First-principles data

Q: What does RPBE//r2SCAN+rVV10 give for the reaction O-H* + WF6 → O-WF5* + HF (first ligand exchange) on dried amorphous SiO2, with strained, exposed Si and 1.4 free OH per nm² (1.45 nm² cell) (remark: r2SCAN+rVV10 missed its lab check on barriers; may bind too strongly, as part of the slab is held; one patch of a glass that a learned potential made)?
A: The transition-state energy above the adsorbed reactants is 0.95 eV and the overall barrier Eb (biggest climb from any state to a downstream state, up to and including desorption) is 1.32 eV.

Task: estimate the RPBE//r2SCAN+rVV10 result for the etch step (*Ge)2(*GeH)GeCl + HCl(g) → (*Ge)(*GeH)GeCl2 + *GeH (HCl breaking the Ge-Ge back bond) on germanium (100) surface in the 2×1 reconstruction with one hydrogen atom at each end of every dimer (1.28 nm² slab model) (remark: r2SCAN+rVV10 missed its lab check on barriers).
Answer: intrinsic activation barrier (referenced to the adsorbed reactants) 1.72 eV, TS energy relative to isolated reactants 1.84 eV, reverse barrier 1.23 eV and ΔE‡_overall (maximum of Ej − Ei with state j after state i) 1.84 eV

Task: estimate the r2SCAN+rVV10 result for the reaction PH2* → PH* + H* (decomposition of an adsorbed fragment; the group's H moves to a surface Al atom that is two bonds from its site, and its P atom bonds to a surface As atom that is three or more bonds from its site) at two bonded surface atoms (Al-PH2 and As-H) on otherwise clean AlAs(110) (1.36 nm² cell) (remark: this method missed its lab check on barriers; a lower path may exist).
Answer: energy barrier 1.65 eV and reverse barrier 0.93 eV

Q: What does r2SCAN+rVV10 give for the reaction PH3(g) + CH3* → PH2* + CH4(g) (exchange with a surface group; the molecule's H atom bonds to the surface group's C atom, and the rest of the molecule stays on the surface) at a surface Ga atom at the trench's edge on otherwise clean GaAs(001)-β2(2×4) (a neighbouring As bears H, 2.55 nm² cell) (remark: not checked against measurements)?
A: The transition-state energy relative to the adsorbed state is 1.34 eV, the ETS relative to separated reactants is 0.52 eV and the energy barrier of the reverse surface reaction, from adsorbed products is 0.97 eV.

Q: What does ωB97M-V//r2SCAN+rVV10 give for the ligand transfer F* + TiCl4 → Cl* + TiFCl3, which hands Cl to a top Hf atom (originally bonded to 5 F and 3 O; already with 2 Cl in place of as many F; already 2.8 Å from its original site) on fluorinated monoclinic HfO2(-111), with 18.3 F per nm² (1.31 nm² cell) (remark: r2SCAN+rVV10 missed its lab check on barriers; a higher saddle may lie on the way; a ligand has nearly transferred in the adsorbed state; a lower path may exist; the barrier may be largely the molecule's release from another site; the starting surface has a lower form; the surface is metastable, as it has a lower form)?
A: The ΔE‡ relative to the adsorbed state is 1.60 eV.

Q: What does HSE06-D3(BJ)//r2SCAN+rVV10 give for the reaction GeH3SiH3(g) + H* → GeH3* + SiH4(g) (exchange with a surface group; the molecule's Ge atom gives one of its own H atoms to the leaving group, and takes the surface's) at a surface Si atom on Si(111):H (lateral cell size 1.15 nm²) (remark: not checked against measurements)?
A: The transition-state energy above the adsorbed reactants is 1.51 eV, the TS energy relative to isolated reactants is 1.16 eV, the reverse energy barrier from the product state before desorption is 1.82 eV and the overall barrier Eb (biggest climb from any state to a downstream state, up to and including desorption) is 1.51 eV.

Task: estimate the r2SCAN+rVV10 result for the reaction AlHMe2 → AlMe2* + H* (dissociative adsorption) on bare Pt(111) surface (lateral cell area of 1.07 nm²) (remark: this method missed its lab check on barriers; a lower path may exist; no saddle was found).
Answer: energy barrier measured from the start of the path 0.00 eV

Q: What does PBE0-D3(BJ) on r2SCAN+rVV10 geometries give for the reaction Al-O + H2 → Al-H + H-O of one molecule with one Al-O bond in a-LaAlO₃ (for the bond with the lowest-lying transition state identified) (remark: barely checked against measurements; a learned potential made the glass; probably about 0.2 eV too low, to judge by coupled cluster on molecules; the search is unsure in glasses with a metal; the molecule may have easier ways to react; the attacked bond doesn't fully break)?
A: The barrier height from the molecule's lowest-energy configuration adjacent to the bond is 0.89 eV.

Q: What does ωB97M-V//r2SCAN+rVV10 give for the ligand transfer F* + SnCl2 → Cl* + SnFCl, which hands Cl to a top Li atom (originally bonded to 5 F) on LiF(100) facet (A = 1.18 nm² per surface cell) (remark: r2SCAN+rVV10 missed its lab check on barriers; no saddle was found; the product has a lower form)?
A: The ΔE‡ relative to the adsorbed state is 3.15 eV.

Q: What does rev-vdW-DF2//r2SCAN+rVV10 give for the reaction N-H* + TiI4 → N-TiI3* + HI (first ligand exchange) on TiN(111) capped by a complete NH layer occupying the next N layer's sites (lateral cell area of 0.93 nm²) (remark: r2SCAN+rVV10 missed its lab check on barriers; a higher saddle may lie on the way; crowded by its periodic images; no saddle was found)?
A: The energy barrier measured from the start of the path is 1.07 eV.

Task: estimate the RPBE//r2SCAN+rVV10 result for the reaction N-H* + Ta(NtBu)(NEt2)3 → N-Ta(NHtBu)(NEt2)3* (addition across a double bond) on β-phase Si₃N₄(0001) at coverages of 6.0 NH₂ nm⁻² and 6.0 NH nm⁻² (lateral cell size 1.50 nm²) (remark: not checked against measurements).
Answer: transition-state energy above the adsorbed reactants 2.56 eV, TS energy relative to isolated reactants 3.17 eV, reverse barrier -0.08 eV and largest energy rise from any state to any later state along the reaction coordinate 3.25 eV

Task: estimate the rev-vdW-DF2//r2SCAN+rVV10 result for the etch step (*N)(*O)2Si(NH2) + HF(g) → (*N)(*O)SiF(NH2) + *OH (HF breaking the Si-O back bond) on Si₂N₂O (amorphous, surface groups per nm²: 1.7 NH₂, 3.4 OH, 3.4 NH) (1.18 nm² slab cell, reaction at the Si with starting bonds of 1.63 and 1.64 Å to O and 1.71 and 1.72 Å to N, of which the 1.63 Å one is cleaved) (remark: r2SCAN+rVV10 missed its lab check on barriers; its edge-sharing tetrahedra may be unusually reactive; one patch of a glass that a learned potential made; one site of one small amorphous model; the surface is metastable, as it has a lower form).
Answer: intrinsic activation barrier (referenced to the adsorbed reactants) 1.03 eV, TS energy relative to isolated reactants 0.09 eV and reverse barrier 0.36 eV

Task: estimate the rev-vdW-DF2 on r2SCAN+rVV10 geometries result for the reaction Si-O + NH3 → Si-NH2 + H-O of one molecule with one Si-O bond in a-ZrSiO₄ (at one 1.64 Å bond chosen for a low-energy saddle point, where the Si under attack has 4 O neighbours and the leaving O has 1 Si and 2 Zr, its other bonds lying at 100° and 137° to this one) (remark: barely checked against measurements; a learned potential made the glass; other bonds change too; probably about 0.2 eV too low, to judge by coupled cluster on molecules; the search is unsure in glasses with a metal; includes the molecule's move from another atom, where it may react more easily).
Answer: barrier height from the molecule's lowest-energy configuration adjacent to the bond 1.05 eV

Q: What does RPBE//r2SCAN+rVV10 give for the reaction W(CO)6 → W(CO)5* + CO* (dissociative adsorption) on bare Al(111) surface (lateral cell area of 1.10 nm²) (remark: r2SCAN+rVV10 missed its lab check on barriers)?
A: The transition-state energy relative to the adsorbed state is 1.34 eV, the ETS relative to separated reactants is 1.53 eV, the reverse barrier is 0.10 eV and the overall barrier height, largest energy difference between any state and a later, higher one is 1.53 eV.

Task: estimate the HSE06-D3(BJ)//r2SCAN+rVV10 result for the reaction O-H* + CoCp(CO)2 → O-Co(CO)2* + CpH (first ligand exchange) on hydroxylated α-Al2O3(0001), with 15.3 bridging OH per nm² (1.37 nm² cell) (remark: r2SCAN+rVV10 missed its lab check on barriers).
Answer: transition-state energy relative to the adsorbed state 2.90 eV, ETS relative to separated reactants 2.03 eV and energy barrier of the reverse surface reaction, from adsorbed products 0.18 eV

Q: What does r2SCAN+rVV10 give for the reaction In (adatom) + Ge (top layer) → In (top layer) + Ge (adatom) (an adatom's exchange into the top layer) on bare germanium (001) wafer surface, 2×1 reconstructed (lateral cell area of 2.56 nm²) (remark: not checked against measurements; may be too high, as neighbouring dimers tilt alike at a saddle)?
A: The reaction barrier is 1.26 eV and the reverse barrier is 0.91 eV.

Q: What does HSE06-D3(BJ)//r2SCAN+rVV10 give for the reaction O-H* + SnH4 → O-SnH3* + H2 (first ligand exchange) on hydroxylated rutile SnO₂(110) with 4.7 terminal and 4.7 bridging OH groups per nm² (lateral cell area of 1.29 nm²) (remark: r2SCAN+rVV10 missed its lab check on barriers; sensitive to the slab's thickness)?
A: The transition-state energy relative to the adsorbed state is 1.12 eV, the ETS relative to separated reactants is 0.73 eV, the energy barrier of the reverse surface reaction, from adsorbed products is 0.99 eV and the max(Ej − Ei) over all states i and later states j of the reaction path, including the desorbed state is 1.12 eV.

Q: What does ωB97M-V//r2SCAN+rVV10 give for the ligand transfer F* + SiHCl(CH3)2 → Cl* + SiHF(CH3)2, which hands Cl to a top Al atom (originally bonded to 5 F) on (112̄0)-oriented α-AlF₃ (A = 1.39 nm² per surface cell) (remark: r2SCAN+rVV10 missed its lab check on barriers; a lower path may exist)?
A: The ΔE‡ relative to the adsorbed state is 0.75 eV, the transition state energy with respect to the separated reactants is -0.28 eV and the transition-state energy relative to the adsorbed products is 0.47 eV.

Q: What does RPBE//r2SCAN+rVV10 give for the reaction H(g) + SiH2Cl* → SiH2* + HCl(g) (abstraction by a radical) at a surface C atom on otherwise H-passivated C(110) diamond surface (H on an adjacent C, 1.07 nm² surface cell) (remark: r2SCAN+rVV10 missed its lab check on barriers)?
A: The transition-state energy relative to the adsorbed state is 0.20 eV, the ETS relative to separated reactants is 0.28 eV, the energy barrier of the reverse surface reaction, from adsorbed products is 0.61 eV and the max(Ej − Ei) over all states i and later states j of the reaction path, including the desorbed state is 0.28 eV.

Task: estimate the RPBE//r2SCAN+rVV10 result for the etch step F2(g) → F (on a further Ge) + F (on its neighbour Ge and a further Ge), with the surface's Ge-Ge parted (the first reaction of F2 near the Si-Ge back bond of (*Ge)2SiF2; once the site has reacted with 1 F2) on Si0.5Ge0.5(100)-(2×1), with one F on each dimer atom (near the site: one Ge atom starts bonded to Si at 2.37, Ge at 2.43, Ge at 2.44, Ge at 2.44 Å, 1.22 nm² cell) (remark: r2SCAN+rVV10 missed its lab check on barriers; another bond may react more easily; one random arrangement of the alloy).
Answer: ΔE‡ relative to the adsorbed state 0.10 eV, transition state energy with respect to the separated reactants 0.28 eV, reverse barrier 4.07 eV and maximum energy climb along the reaction path, from any state to a later one 0.28 eV

Q: What does r2SCAN+rVV10 give for the ligand transfer F* + SiCl4 → Cl* + SiFCl3, which hands Cl to a top In atom (originally bonded to 6 F; already with 1 Cl in place of as many F) on InF₃(011̄2) facet (A = 1.17 nm² per surface cell) (remark: this method missed its lab check on barriers; a lower path may exist)?
A: The ΔE‡ relative to the adsorbed state is 0.65 eV and the transition state energy with respect to the separated reactants is 0.15 eV.

Task: estimate the r2SCAN+rVV10 result for the etch step *RuCl3 + *Cl → RuCl4(g) (the Ru is an adatom, and takes Cl from the terrace) on RuAl(110) with 6.0 Cl per nm² on its terrace (1.00 nm² cell) (remark: not checked against measurements; r2SCAN+rVV10's magnetism here may be an artefact; the saddle may be that of another motion).
Answer: activation energy Ea 0.10 eV and transition-state energy relative to the adsorbed products 0.26 eV

Q: What does rev-vdW-DF2//r2SCAN+rVV10 give for the reaction O-H* + SiH2I2 → O-SiH2I* + HI (first ligand exchange) on amorphous InGaZnO4 with 6.9 OH per nm² (1.16 nm² cell) (remark: r2SCAN+rVV10 missed its lab check on barriers; a higher saddle may lie on the way; one patch of a glass that a learned potential made; the saddle covers only part of the step)?
A: The barrier height above an intermediate is 0.64 eV, the TS energy relative to isolated reactants is -0.40 eV, the reverse energy barrier starting from an intermediate is 1.35 eV and the overall barrier Eb (biggest climb from any state to a downstream state, up to and including desorption) is 1.06 eV.

Q: What does HSE06-D3(BJ)//r2SCAN+rVV10 give for the reaction Zn(C2H5)2(g) + H* → ZnC2H5* + C2H6(g) (exchange with a surface group; the molecule's C atom bonds to the surface group's H atom, and the rest of the molecule stays on the surface) at a surface N adatom on H-covered InN(0001)-2×2 with N adatoms (1.30 nm² cell) (remark: not checked against measurements; a barrierless path may exist; a higher saddle may lie on the way)?
A: The activation energy referenced to an intermediate is 1.82 eV, the ETS relative to separated reactants is -0.21 eV and the Eb,rev from an intermediate state is 1.99 eV.